Simulation summary

rorisite (calcium chloride fluoride), (001)-oriented surface, top layer Cl, then Ca by DFT-r2SCAN => surface energy σ 0.15 J/m^2
CaV2O4 (space group C2221), (001) surface, ending in CaO over O, from the bulk band edges by r2SCAN+U => ionization potential 2.82 eV
B20 CoSi (space group P213), dilute Ge solute by DFT-r2SCAN (remark: it replaces Si; with a chemical potential of -0.96 eV for the replaced atom) => ΔH_sol (elemental solute reference) 0.15 eV
Cu₀.₅Ag₁.₅ZnSiS₄ (space group No. 7), randomly mixed alloy by DFT-r2SCAN => ΔE_mix 8.8 meV atom⁻¹, interaction parameter Ω 0.188 eV per shared site, D_calc 4.30 g/cc, relative excess volume V^E/V_Vegard -0.1 %